Computed values

compound	space group	functional	remark	ΔH_f [eV per atom]
GaTaO4	Cmmm	DFT-PBEsol	-	-2.5
Sn3Ti2S7Se3	P3m1	MACE-MPA-0+D3(BJ) (machine-learned potential)	-	-0.8
In3AsO4	P63	DFT-r2SCAN	-	-1.2
Y4Te3Se2S2	C2	DFT-PBEsol	-	-1.7
BeBaSiO4	Cm	DFT-PBEsol	-	-3.0
KNaAu2Te2	P-3m1	r2SCAN+rVV10	doubtful: it includes the strain energy of another functional's geometry	-0.7
ordered Sn0.125Ge0.875	I-42m	PET-OMat-S (machine-learned potential)	-	0.0
FrRb2Ag3P2	R-3m	MS2	-	-0.3